Calculated properties

According to HSE12, anti-ThCr2Si2-type BiGd₂O₂ (+1% uniaxial strain along [001]) has a computed band gap of 0.00 eV.
At the HSE level, CsAg2Cl3 (space group Immm) (on the lattice of RbAg2Cl3) shows a computed band gap of 3.02 eV.